r2SCAN run on Au8Ge3Bi3 (No. 12) finished: resistivity × MFP, worst axis = 23.2 ×10⁻¹⁶ Ω m²
r2SCAN run on CuPd2Ca2 (No. 71) finished: resistivity × MFP, worst axis = 21.0 ×10⁻¹⁶ Ω m²
r2SCAN run on In3AgCa (No. 11) finished: resistivity × MFP, worst axis = 36.3 ×10⁻¹⁶ Ω m²
r2SCAN run on Ga4Cu2Hf3 (No. 8) finished: resistivity × MFP, worst axis = 24.7 ×10⁻¹⁶ Ω m²
r2SCAN run on CoIrPt6 (I4/mmm) finished: resistivity × MFP, worst axis = 27.5 ×10⁻¹⁶ Ω m²
r2SCAN run on Pt5Zr2Si3 (No. 36) finished: resistivity × MFP, worst axis = 45.4 ×10⁻¹⁶ Ω m²
r2SCAN run on TiSmGe (No. 129) finished: resistivity × MFP, worst axis = 70.3 ×10⁻¹⁶ Ω m², current spin polarization = 58 %
r2SCAN run on Ru6VTa5 (No. 71) finished: resistivity × MFP, worst axis = 24.8 ×10⁻¹⁶ Ω m²